First-principles data

Q: What does r2SCAN+rVV10 give for tetragonal Zn₂V (I4/mmm)?
A: The E_form is -0.12 eV per atom.

Task: estimate the r2SCAN+rVV10 result for HgCd2Se2S (Cmc21).
Answer: κ_L along the highest-κ direction at 300 K (r2SCAN, BTE) 1.08 W m⁻¹ K⁻¹

Task: estimate the DFT (r2SCAN) result for a (130) slab of orthorhombic ZnIrHf (Cmcm).
Answer: vacuum work function 4.04 eV

Q: What does r2SCAN+rVV10 give for monoclinic Zr₂ScTe₄ (C2/m)?
A: The net magnetic moment μ is 0.00 Bohr magnetons per atom.

Q: What does r2SCAN+rVV10, from the optical spectrum give for orthorhombic BeRuMo (Ima2)?
A: The plasma frequency of the Drude term is 4.16 eV.

Q: What does DFT (r2SCAN) give for rock-salt ZrB (Fm-3m)?
A: The volume per atom is 14.8 Å3/atom.

Q: What does r2SCAN+rVV10 give for monoclinic GeSe₂ (C2/c)?
A: The mass per unit volume is 4.40 g/cc, the decomposition energy (negative if stable) is 40 meV atom⁻¹ and the atomisation energy per atom is 3.42 eV per atom.
Experimentally, GeSe2 (amorphous) has a density of 4.16 g/cm³ (293 K). Experimentally, GeSe2 (phase not stated) has a cohesive energy of 3.14 eV per atom (heats of formation).

Q: What does B3LYP give for triclinic CoAgF₆ (P1̄)?
A: The calculated band gap is 2.55 eV.